Simulation summary

Calculations on ordered Sn₀.₇₅Ge₁.₂₅O₃ (R3, No. 146) with r2SCAN yield a cell volume per atom of 15.0 Å^3/atom.